Simulation summary

| Compound | Symmetry | Case | Method | Remark | Result | experimental value |
|---|---|---|---|---|---|---|
| InGaN2 | R-3m | - | GFN1-xTB (tight binding) | without LO-TO splitting | highest-frequency Γ mode without LO–TO splitting 361 cm^-1 | - |
| Sb4S3SeTe2 | - | sheet, +2.4% uniaxial strain in its plane, at right angles to a shortest lattice vector | GGA-PBEsol | doubtful | VBM depth below vacuum 5.2 eV | - |
| rock-salt BiLu | - | uniaxial strain ε = +0.8% along [111] | GGA-PBEsol | without LO-TO splitting | highest-frequency Γ mode without LO–TO splitting 121 cm^-1 | - |
| α-TeO₂ | - | - | GGA-PBE | - | E_f -0.8 eV per atom | formation enthalpy -77.3 kcal/mol (298 K) |
| AlScYN₃ | Imm2 | uniaxial strain ε = -1.2% along [001] | GGA-PBEsol | - | average volume per atom 11 Å³/atom | - |
| Zn₅CdS₆ | Cm | +2.4% biaxial strain parallel to (100) | GGA-PBE | - | E_strained − E_unstrained 8.152 meV/atom; half-trace of the in-plane stress tensor (compression negative) 2.667 GPa | - |
| Ta₂AsP | Imm2 | +4.5% [010] uniaxial strain, lateral dimensions fixed | GGA-PBE | - | E_strained − E_unstrained 30.30 meV/atom; σ_uniaxial (tensile > 0) 12.44 GPa; average electron speed at the Fermi level 3.747 10⁵ m/s | - |
| CdZnP₂S₆ | - | 2D sheet, under an in-plane biaxial strain of +2% | GGA-PBEsol | - | VBM depth below vacuum 6.3 eV | - |